{"compound": "AcSCl", "space_group": "F-43m", "method": "r²SCAN", "high-frequency dielectric constant ε∞ (r2SCAN)": 4.36}
{"compound": "Y₂RuAl(110)", "space_group": "Fm3̄m", "method": "r²SCAN", "work function [eV]": 3.29}
{"compound": "1T-TaSe₂", "method": "r²SCAN+D4", "magnetic moment [Bohr magnetons per atom]": 0.00}
{"compound": "Ge13As4Te2", "space_group": "Fd-3m", "method": "r²SCAN+rVV10", "ρ_calc [g/cm³]": 5.39, "E_compound − E_competing phases [meV/atom]": 142, "atomization energy per atom [eV per atom]": 3.58, "N(EF) [per eV per atom]": 0.15}